PBEsol gives Ta₂ZrV₂N₅ [P3m1] a C33 of 816.7 GPa, a C44 of 202.0 GPa, a polycrystalline Poisson's ratio ν (Hill average) of 0.222, a longitudinal sound velocity v_l (polycrystalline) of 7.694 km/s, an aggregate shear-wave velocity V_S of 4.598 km/s and a Debye temperature from elastic wave velocities of 702.5 K.